## CaAlBiO (P6$_3$mc)
SOGGA11 results
formation energy: -1.41 eV/atom

## Mg$_3$PbSe$_4$ (Pmmm)
DFT-HSE06 results
formation energy: -1.13 eV/atom

## Au2GeSe2Te (Imm2)
DFT-r2SCAN results
formation energy: -0.04 eV/atom

## SrSnSSe (P4/mmm)
MS2 results
formation energy: -1.29 eV/atom

## Y3SbS2 (Immm)
DFT-r2SCAN results
formation energy: -1.94 eV/atom

## LaFe2Si (R-3m)
DFT-PBEsol results
formation energy: -0.38 eV/atom

## PbGeP$_2$ (I-42d)
DFT-PBEsol results
formation energy: 0.11 eV/atom

## RbMgN$_3$O$_6$ (R3)
DFT-r2SCAN results
formation energy: -0.94 eV/atom

## Cs$_2$Al$_2$SeS$_3$ (Pm)
DFT-PBEsol results
formation energy: -1.30 eV/atom

## BaCuGe (P6$_3$/mmc)
OFR2 results
remark: doubtful: it includes the strain energy of another functional's geometry
formation energy: -0.40 eV/atom

## InNbO$_4$ (Cmmm)
DFT-PBEsol results
formation energy: -2.30 eV/atom

## ZnNiSb$_2$ (P-3m1)
DFT-HSE06 results
remark: doubtful: it includes the strain energy of another functional's geometry
formation energy: -0.17 eV/atom

## GaSnO3 (P-31m)
DFT-HSE06 results
remark: doubtful: it includes the strain energy of another functional's geometry
formation energy: -1.61 eV/atom

## Mg3HfZr2Ir3Al3 (Imm2)
PET-OMAD-S (machine-learned potential) results
formation energy: -0.58 eV/atom

## TiTaWAl (P4mm)
DFT-PBEsol results
formation energy: -0.22 eV/atom

## TiReSSe$_3$ (P3m1)
r2SCAN+rVV10 results
formation energy: -0.73 eV/atom

## Au$_2$Cu$_3$ (I4/mmm)
DFT-HSE06 results
formation energy: -0.06 eV/atom

## Al$_2$CTe (I-42d)
DFT-r2SCAN results
formation energy: -0.29 eV/atom

## Ag$_6$TeSe$_6$ (R-3m)
WC results
remark: doubtful: it includes the strain energy of another functional's geometry
formation energy: 0.06 eV/atom

## Cu$_3$Co$_4$Ge$_2$ (P-3m1)
DFT-HSE06 results
remark: doubtful
formation energy: -0.03 eV/atom

## AuInPd$_2$ (P4mm)
DFT-PBEsol results
formation energy: -0.29 eV/atom

## Hf$_2$Ta$_2$CN$_3$ (Cmmm)
MACE-MPA-0 (machine-learned potential) results
formation energy: -1.26 eV/atom

## VNbWC$_3$ (I4mm)
DFT-r2SCAN results
formation energy: -0.35 eV/atom

## V$_4$AuC$_2$S (P-6m2)
DFT-PBEsol results
formation energy: -0.66 eV/atom

## HgP$_2$ (P6$_3$/mmc)
optB88-vdW results
formation energy: 0.01 eV/atom

## Au$_2$Cu$_2$SnBi (I4mm)
DFT-HSE06 results
formation energy: -0.05 eV/atom

## Pb$_2$SnS$_2$Te (P3m1)
DFT (LDA) results
formation energy: -0.49 eV/atom

## Pt3Ni2Cu (P4/mmm)
DFT-r2SCAN results
remark: doubtful
formation energy: -0.14 eV/atom

## AgTlS$_2$ (P-4m2)
RPA@r2SCAN results
formation energy: -0.22 eV/atom

## Ca$_8$ZnAg$_3$ (P422)
DFT-r2SCAN results
formation energy: -0.20 eV/atom

## MgSc$_3$Ru$_2$ (P4/mmm)
DFT-PBEsol results
formation energy: -0.44 eV/atom

## LiGaCl$_4$ (I-4)
DFT-r2SCAN results
remark: doubtful: it relaxed to a cell whose proportions differ from the given one's by over 8%
formation energy: -1.61 eV/atom